With r2SCAN+D3(BJ), we obtain for In1 S3 Si1 in P-31m an atomic volume of 21.8 Å³ per atom. Calculations on TaMoAuPt intermetallic in Pmmm with HSE06 yield a computed energy band gap of 0.00 eV.